Computed values

With DD-r2SCAN, we obtain for a substitutional W impurity at the Al site (W(Al)) in α-Al2O3 (net spin moment: 0 μB for charge -3, 1 μB for charge -4) (remark: one charge is never the lowest (negative U); a lower electronic state was found; an unsure charge correction; one vibration describes it poorly; a lower state was found; from an extrapolated curve; such values missed their lab check) a Huang Rhys factor (charge -4, from the geometry of charge -3) of 56. With HSE06 hybrid DFT, we obtain for the P–P complex (P(Si)–P(Si)) in α-quartz SiO2 (total spin moment of 1 μB in the -1 charge state and 0 μB in the -2 charge state, with a metastable structure in the -2 charge state) (remark: one charge is never the lowest (negative U); it has rearranged away from the named sites; one vibration describes it poorly; such values missed their lab check) a Huang Rhys factor (charge -1, from the geometry of charge -2) of 94, an effective phonon energy (charge -1, along the -1/-2 configuration coordinate) of 21 meV, a Huang Rhys factor (charge -2, from the geometry of charge -1) of 75, an effective phonon energy (charge -2, along the -1/-2 configuration coordinate) of 30 meV and an emission width at 0 K (hole capture at charge -2) of 0.54 eV. With HISS, we obtain for the Sr–Li complex (Sr(Hf)–Li(i)) in monoclinic HfO2 in P2_1/c, #14 (net spin moment: 0 μB for charge +1, 1 μB for charge 0) (remark: one charge is never the lowest (negative U); one vibration describes it poorly; from an extrapolated curve; such values missed their lab check) a Huang Rhys factor (charge +1, from the geometry of charge 0) of 49.